PBEsol gives the band of the symmetric Si-C stretch of CH3 bonded to Si (mixed with the symmetric Si-O stretch of O bonded to two Si; motion of the slab's own bonds; one mode per cell) at the reacting site after the step O-H* + SiMe3(OEt) → O-SiMe3* + EtOH on amorphous SiO2 with 4.1 OH per nm² (1.5 nm² cell) (remark: not checked against measurements; one small patch, and a learned potential made the glass; the product may have lower forms; less sure, as it couples to atoms that were held; rough, from few k-points) an infrared intensity (per cell, summed over both in-plane directions) of 11 km/mol.